4H-SiC(000-1), with one H on each top C atom, after adsorbing 6.1 HCl per nm², 0.98 nm² cell by r2SCAN+rVV10 (remark: a rebuilt layer, which a real surface needn't reach; from a provisional projection; on the hexagonally stacked one of this polytype's two terraces) => mean ICOHP in the unmodified structure for the back bonds to C that remain intact when surface Si binds 3 added Cl and is lifted -7.27 eV, ICOHP_avg of retained Si–C back bonds following the modification step (lifted surface Si coordinated by 3 introduced Cl) -7.30 eV